Computed values

At the r2SCAN meta-GGA level, monoclinic Sc6BiSb2As3 (C2/m) shows a DOS(EF) (with SOC) of 0.16 per eV per atom. According to r2SCAN meta-GGA, hexagonal Sr2Pt3Zn6 (P-62m) has a DOS(EF) (with SOC) of 0.32 per eV per atom. At the r2SCAN meta-GGA level, orthorhombic Hf6Fe5Ga (Immm) shows a DOS(EF) (with SOC) of 0.45 per eV per atom. At the r²SCAN+rVV10 level, hexagonal Ra3MnN3 (P6_3/m) shows a DOS(EF) (with SOC) of 0.27 per eV per atom. At the r2SCAN meta-GGA level, tetragonal TiZnSb (P4/nmm) shows a DOS(EF) (with SOC) of 0.39 per eV per atom. According to r2SCAN meta-GGA, La5Pt4Au (Immm) has a DOS(EF) (with SOC) of 0.50 per eV per atom. At the r2SCAN meta-GGA level, tetragonal TaFeNi2 (P4/mmm) shows a DOS(EF) (with SOC) of 0.47 per eV per atom and a cohesive energy per atom with spin-orbit coupling (SOC) of 5.45 eV per atom. According to r2SCAN meta-GGA, Mg2Pt4B (Cmmm) has a DOS(EF) (with SOC) of 0.28 per eV per atom and a cohesive energy per atom with spin-orbit coupling (SOC) of 4.92 eV per atom.